Computed values

m-hafnium oxide, Tc-on-Hf substitution, total spin moment of 0 μB in the -3 charge state and 1 μB in the -4 charge state, with a metastable structure in the -3 charge state by HSE06 + one-dimensional multiphonon theory (remark: one charge is never the lowest (negative U); a lower electronic state was found; the repulsion is overstated; such values missed their lab check badly, and real capture can be far faster) => direct multiphonon capture cross-section at 300 K (electron capture at charge -3) 2.5e-22 cm², direct multiphonon capture cross-section at 150 K (electron capture at charge -3) 1.8e-24 cm², direct multiphonon capture cross-section at 450 K (electron capture at charge -3) 3.2e-21 cm², direct multiphonon capture coefficient at 300 K (electron capture at charge -3) 2.3e-15 cm³/s, activation energy of the capture cross-section near 300 K (electron capture at charge -3) 0.17 eV